Simulation summary

Calculations on HgMg₃S₂Se₂ (space group Pmm2) with HSE06@PBE yield a calculated E_gap of 2.16 eV. With DFT (LDA), we obtain for an isolated sheet of WSn₃S₄Se₄ (at the lattice parameters of Mo₃WS₄Se₄) a calculated E_gap of 0.00 eV.